First-principles data

- HfO2 (polar orthorhombic Pca2₁) doped with Be on 3.12% of the cation sublattice and charge-balanced by vacancies on 1.56% of O sites, (111) film, +2% biaxial strain, Hf31BeO63 SQS cell, homogeneous polarization switching with polar and spacer layers interchanged: GGA-PBEsol (remark: not checked against measurements) energy of the reversed state relative to the start, with the dopants left in place 0.2 meV per formula unit, spontaneous polarization (half the charge switched along c) 41.7 μC/cm²
- the gas-phase ligand exchange SiF4 + SiCl4 → SiClF3 + SiCl3F: CCSD(T)//ωB97X-D3(BJ) (remark: not checked against measurements) activation enthalpy at 298 K (from separated reactants, singlet path) 188.3 kJ/mol
- CoAl (Pm-3m), under a constant hydrostatic tension of 2 GPa, in tension along [111], other stresses relaxed, stress and strain counted from the hydrostatic state: RPBE (remark: not checked against measurements) ideal tensile strength (first peak of the true stress) 24.5 GPa, engineering tensile strain at the peak stress 25 %
- indium aluminum arsenide InAl3As4 (P-43m, no. 215), tantalum interstitial defect (Ta_i), atomically ordered alloy: HSE06 (remark: a lower state may be missing; spin-orbit coupling matters here, and is left out; less sure for a partly filled d or f shell; a charge may not be stable; this method missed its lab check) transition level above valence band (0/-1) 2.06 eV, transition level below conduction band (0/-1) 0.10 eV
- Ir interstitial in a-Zr2Al2O7, q = +1, average of the lowest-energy sites of the cells: r²SCAN (remark: this method missed its lab check; a learned potential made the glass) distance from Ir to its nearest atom 2.04 Å
- polar orthorhombic (Pca21) HfO2 with Sr on 3.12% of the cation sites and compensating vacancies on 1.56% of the O sites, (001) film at +2% biaxial strain, one quasi-random Hf31SrO63 cell, uniform polarization reversal with the polar and spacer layers swapping roles: HSE06 on r2SCAN+rVV10 geometries (remark: not checked against measurements; the path passes a structure below both polar states; may be too low, as this method's own top may lie elsewhere) switching barrier 14.1 meV per formula unit
- clean AlN(10-10) surface, O atom (bonded to N, and to Al of the surface) of intact adsorbed N2O, surface concentration Γ = 1.08 nm⁻²: r2SCAN ΔSCF on r2SCAN+rVV10 geometries (remark: not checked against measurements) core-level O 1s binding-energy shift (relative to O bonded to N in gaseous N2O) -5.33 eV, initial-state part of the O 1s shift (relative to O bonded to N in gaseous N2O) -2.57 eV, final-state (screening) part of the O 1s shift (relative to O bonded to N in gaseous N2O) -2.76 eV
- aqueous cleavage of the Ge-O bond of GeH(GeH3)2-OH (a cluster model of germanium) by acid hydrolysis with H3O⁺, associative pathway, 3 additional explicit waters, etchant concentration 1 mol/L: ωB97M-V/SMD//B3LYP-D4 (remark: this method missed its lab check; rough, as its top isn't a saddle) Gibbs energy barrier at 25 °C (largest rise from the reactants or any minimum reached first) 25.2 kJ/mol, log10 of the Eyring rate per bond in s⁻¹ (25 °C, 1 mol/L of etchant) 8.4, log10 of the second-order Eyring rate constant per bond in L mol⁻¹ s⁻¹ (25 °C, dilute limit) 8.4
- the reaction Hf(MeCp)(NH3)* → Hf(MeCp)* + NH3* on Hf/N-terminated HfN(100): harmonic transition-state theory on RPBE//rev-vdW-DF2 log10 of the forward rate constant in s⁻¹ (200 °C) 8.4, log10 of the forward rate constant in s⁻¹ (300 °C) 9.4, log10 of the forward rate constant in s⁻¹ (400 °C) 10.0, log10 of the backward rate constant in s⁻¹ (300 °C, per site at unit coverages) 3.9
- amorphous indium gallium oxide with an atomic In:Ga ratio of 2:1, O atom (bonded to 2 In and 1 Ga; to 3 In and 1 Ga without the defect; 4.00 Å from the defect) at interstitial H (charge -1; as a hydroxyl; nearest metals In at 2.6 Å, In at 2.6 Å, Ga at 2.8 Å, Ga at 2.9 Å and In at 2.9 Å): LAK on r2SCAN geometries (remark: such values missed their lab check; a learned potential made the glass; it may ionize in a larger cell; metals trap two of the electrons, and in HSE06 such forms are almost never as stable as charge +1; includes a lasting rearrangement of the glass) quadrupole coupling C_Q of ¹⁷O 4.69 MHz
- LaF3(s) (P-3c1), etch reaction LaF3(s) + 2 CH3CN(g) → LaF3(CH3CN)2(g): RPBE//r2SCAN+rVV10 (remark: only r2SCAN+rVV10 has a lab check's verdict) overall reaction energy per atom removed 1.40 eV
- diffusion of the pair of substitutional Mg and a vacancy on Si sites along the (112)[1-10] symmetric tilt grain boundary in C11b MoSi2: RPBE (remark: not checked against measurements) migration barrier (along [1-10]) 2.06 eV, migration barrier (along [11-1]) 3.08 eV, migration barrier in the easiest direction minus the bulk's 1.28 eV, migration barrier in the easiest direction minus the bulk's, plus the segregation energy -0.89 eV
- In-Ga-Zn oxide (amorphous, 2:2:1 metal atomic ratio), O atom (of a hydroxyl; neighbours In at 2.32 Å (which has 6 O), In at 2.34 Å (5 O), In at 2.35 Å (6 O); H at 0.989 Å; 0.99 Å from the defect) at interstitial H (charge +1; as a hydroxyl; nearest metals In at 2.7 Å, Zn at 2.9 Å, In at 3.0 Å, Zn at 3.0 Å and In at 3.0 Å): r2SCAN with a full core hole (remark: such values missed their lab check; a learned potential made the glass; includes a lasting rearrangement of the glass) shift of the onset of the O K-edge absorption (relative to the same atom without the defect) 1.23 eV, shift of the centroid of the O K-edge absorption (relative to the same atom without the defect) 1.06 eV
- hydroxylated bixbyite In2O3(111) with 3.4 bridging OH/nm², reaction O-H* + SnBr4 → O-SnBr3* + HBr (first ligand exchange), 1.78 nm² surface cell: r2SCAN+rVV10 (remark: the saddle may be that of another motion) zero-point correction to the activation barrier (from an intermediate) -0.13 eV, zero-point correction to the transition-state energy (relative to the separated reactants) -0.09 eV
- the aqueous cleavage of the Si-O bond of SiF3-OSi(CH3)3 (a cluster model of a silylated oxide or low-k film) by water, 3 further explicit waters, in pure water, associative path: ωB97M-V/C-PCM//B3LYP-D4 (remark: this method missed its lab check; the change with temperature is unreliable) log10 of the Eyring rate per bond in s⁻¹ (80 °C, in pure water) 4.6, log10 of the Eyring rate per bond in s⁻¹ (160 °C, in pure water) 4.5
- heavily indium-doped GaN (P63mc, 6.25% of the gallium replaced, 2.7×10²¹ dopant atoms/cm³), periodic charge-neutral doping, pristine r2SCAN lattice constants, SOC not included: LAK on r2SCAN geometries (remark: not checked against measurements) band velocity relative to the undoped band's (corrected for the array's band folding, conduction band, at the level that one electron per dopant would reach) 0.98, spectral weight kept by the unfolded band (conduction band, at the level that one electron per dopant would reach) 96 %, share of the band on In (conduction band, at the level that one electron per dopant would reach) 6.3 %, share of the band on the replaced atom before doping (conduction band, at the level that one electron per dopant would reach) 2.3 %
- W(OH)2Br3 + H2O → W(OH)3Br2 + HBr TS (protolysis, gas phase), reaction path with 2S+1 = 2: ωB97X-D3(BJ) W-Br distance (breaking bond) 2.80 Å, W-Br Mayer bond order (breaking bond) 0.41, H-O distance (breaking bond) 1.43 Å, H-O Mayer bond order (breaking bond) 0.20, W-O distance (forming bond) 1.98 Å, W-O Mayer bond order (forming bond) 0.85
- interstitial O in amorphous InGaZnO4, at a site where it rests at charge 0 as a peroxide ion, with O bonded to Ga at 1.87 Å, Zn at 2.24 Å, and O bonded to Zn at 2.02 Å, Zn at 2.17 Å, In at 2.31 Å: DD-PBE0 (remark: a learned potential made the glass; not checked against measurements, and a related check on crystals missed; a single hole may be bound too weakly; one site in one model) transition level below conduction band (-1/-2) 1.75 eV, transition level above valence band (-1/-2) 1.85 eV
- wurtzite gallium nitride (P63mc, no. 186), boron–oxygen complex (B_Ga–O_N), charge +1, Cs symmetry, local vibrational mode: the 3rd highest of 10, mostly of atoms other than the defect's B and O: r²SCAN harmonic wavenumber 802 cm-1
- H2 on the Si-precovered (14.5 atoms nm⁻²), Si-terminated tetragonal WSi2(112) surface, surface cell area 1.24 nm²: rev-vdW-DF2 (remark: the surface itself rearranges; the layer rearranges into a lower form than its reference; an adsorbed state may be short-lived; the search may have missed a lower arrangement of the layer) net Bader charge on the adsorbate -0.01 e, work function change on adsorption 0.04 eV, highest harmonic wavenumber of the adsorbate 4262 cm-1
- OsAl intermetallic (Pm-3m, no. 221), gallium diffusing by the vacancy mechanism, Os-substitutional, in a pair with V_Os, rich limits at Δμ_i = 0 or zero vacancy formation energy, whichever is reached first, without other compounds: PBEsol on r2SCAN geometries (remark: the same calculation in r2SCAN missed its lab check; an upper bound; diffusion in real samples may be far faster) activation energy of diffusion with equilibrium vacancies (Os-rich) 4.29 eV, activation energy of diffusion with equilibrium vacancies (Al-rich) 3.59 eV
- one Ge interstitial in carbon-doped oxide (SiCOH) with a methyl-to-Si ratio of 1/3, Fermi level in the centre of the gap: HSE06 on r2SCAN geometries (remark: not checked against measurements; the glass is a bond-switching model; a higher charge may be more stable; no lower charge was tried) most stable charge state 0.00 e
- amorphous WO3 network, reaction W-O + HCl → W-Cl + H-O of one molecule with one W-O bond, single typical site: bond length 1.81 Å, W under attack with 4 O neighbors, departing O with 2 W neighbors and a bond angle of 124°: transition-state theory on r2SCAN+rVV10 (remark: not checked against measurements; a learned potential made the glass; its cells are open ones, with large voids; the search is unsure in glasses with a metal; the attacked bond doesn't fully break; no tunnelling or back reaction) log10 of the rate constant in s⁻¹ (once the molecule is beside the bond, 400 °C) 4.5, log10 of the rate per bond in s⁻¹ (in equilibrium with the gas at 1 bar, 400 °C) 1.6, log10 of the rate constant in s⁻¹ (once the molecule is beside the bond, 900 °C) 7.6, log10 of the rate per bond in s⁻¹ (in equilibrium with the gas at 1 bar, 900 °C) 3.4
- (110)-oriented α-PdCl2, reaction Pd* + 2 Cl* + DME(g) → Pd vacancy + PdCl2(DME)(g) (DME = 1,2-dimethoxyethane) at a top Pd atom (originally bonded to 4 Cl), 1.55 nm² surface cell: rev-vdW-DF2//r2SCAN+rVV10 (remark: not checked against measurements) overall reaction energy per atom removed 2.80 eV
- niobium phosphide (NbP) (I41md, no. 109), unsupported 0.67-nm-thick nanosheet with (100) faces, made, 4 layers of atoms, upper face decorated with ordered oxygen adatoms at an areal density of 2.6 nm⁻²: RPBE on rescaled r2SCAN geometries (remark: this method missed its lab check on elements' work functions) work function (mean of the top and bottom faces) 4.62 eV
- H adsorbed on clean GaAs(110), coverage 1.5 nm⁻², reaction 1/2 H2(g) → H(surface), 1.35 nm² surface cell: HSE06//r2SCAN+rVV10 (remark: r2SCAN+rVV10 missed its lab check on metals) mean reaction energy (from zero up to this coverage) -0.06 eV
- α-cristobalite SiO2(101) surface with 4.9 single silanols/nm², etch step (*NH)2(*O)SiF + HF(g) + NH3(g) → (*NH)2SiF2 + *OH + NH3(g) (HF breaking the Si-O back bond, with NH3 as the proton's relay; NH in place of two of the site's O neighbours), 1.63 nm² surface cell: RPBE//r2SCAN+rVV10 (remark: r2SCAN+rVV10 missed its lab check on barriers; a better way to the gas may need less; a higher saddle may lie on the way; a proton is already shared or passed in the adsorbed state; the saddle covers only a later part of the step) overall barrier (largest rise from any state to a later one, desorption included) 1.35 eV
- Au at the Σ13 (510)[001] symmetric tilt grain boundary in bcc Mo, one solute atom per 0.76 nm²: GGA-PBEsol (remark: the same calculation in r2SCAN missed its lab check) segregation energy from a substitutional site in bulk Mo (negative if bound) (most stable site) -1.27 eV
- Ti(CH3)Cl3 adsorbate on a C54-type TiSi2(111) slab with Si termination and 8.8 preadsorbed CH3 per nm², surface cell area 1.36 nm²: rev-vdW-DF2 (remark: the surface itself rearranges; an adsorbed state may be short-lived; it may split as it lands; may include a further rebuilding of the surface) Ti-C bond length within the adsorbate 2.05 Å, C-H bond length within the adsorbate 1.10 Å, longest Ti-Cl bond length within the adsorbate 2.22 Å
- amorphous Ga-Zn oxide (Ga:Zn = 1:5), O atom (bonded to 2 Ga and 2 Zn at 1.88 to 2.18 Å), defect-free, quenched sample 4: r2SCAN with semicore states (remark: such values missed their lab check; a learned potential made the glass; the sign means little, as η is near 1) quadrupole coupling C_Q of ¹⁷O -2.50 MHz
- surface decomposition of SiH2I2* to SiHI2* + H* on the Si termination of NbSi2(10-12): RPBE//rev-vdW-DF2 (remark: an adsorbate has partly split; the barrier may be far too high, as the top wasn't joined to the reactant; it probably has a faster way to split; no saddle, as the path falls straight to the products; further bonds break past the saddle) energy of the proposed path's top above the adsorbed reactant 0.31 eV
- elementary step *HF → *F + *H on Rh(100): RPBE//rev-vdW-DF2 activation barrier from the adsorbed reactant 0.63 eV, energy of the transition state relative to the gas-phase reactant 0.60 eV